DFT results

hexagonal CaCu2 in P6/mmm, hexagonal by r2SCAN -> average volume per atom 19.3 Å³ per atom
orthorhombic Cs2LiGaAs2 in Pmm2, orthorhombic by r2SCAN -> average volume per atom 31.8 Å³ per atom